{"compound": "C11b PdTi2", "system": "(100) facet, slab thickness = 4.6 Å", "method": "PBEsol", "WF [eV]": 3.83}
{"compound": "alpha-NiS", "space_group": "P63/mmc", "system": "(10-10) surface, 6.0 Å film", "method": "r2SCAN", "remark": "doubtful", "WF [eV]": 5.48}
{"compound": "Se2Ti", "system": "Bi substitutional on Ti (Bi_Ti) in a sheet, with 8.33% bismuth", "method": "PBEsol", "WF [eV]": 5.43}
{"compound": "Al4MoTi", "space_group": "C2/m, #12", "system": "(001) facet, slab thickness = 18.1 Å", "method": "optB88-vdW", "WF [eV]": 4.44}
{"compound": "Pd", "system": "(111)-oriented film, ~13 Å thick, outermost Pd replaced by Ru", "method": "PBE", "WF [eV]": 5.28}
{"compound": "Ca2CuO3", "space_group": "Immm", "system": "(001) surface, 12.0 Å film", "method": "PBEsol", "WF [eV]": 2.69}
{"compound": "NiSn2Zn", "system": "(10-10)-oriented film, roughly 7 angstroms thick", "method": "PBEsol", "WF [eV]": 4.26}
{"compound": "Zr2InC MAX phase", "space_group": "P63/mmc", "system": "(10-10) surface, 14.4 Å film", "method": "r2SCAN", "WF [eV]": 3.51}